MnCoNi2 (space group Pmmm), -0.75% uniaxial strain along [010]; PET-OMat-S (machine-learned potential); energy relative to the unstrained structure: 0.251 meV atom⁻¹; uniaxial stress (tension positive): -0.891 GPa
hafnium titanate (space group P2_1/m), -2.4% biaxial strain in the (010) plane; PBE; energy relative to the unstrained structure: 11.24 meV atom⁻¹; mean in-plane stress (negative in compression): -6.133 GPa
cubic double perovskite Ba2CaMoO6, +1.5% biaxial strain in the (001) plane; PET-OMat-S (machine-learned potential); energy relative to the unstrained structure: 4.736 meV atom⁻¹; mean in-plane stress (negative in compression): 3.204 GPa
hexagonal cesium magnesium chloride (space group P6_3/mmc), -1.5% biaxial strain in the (0001) plane; revTPSS; energy relative to the unstrained structure: 1.622 meV atom⁻¹; mean in-plane stress (negative in compression): -0.505 GPa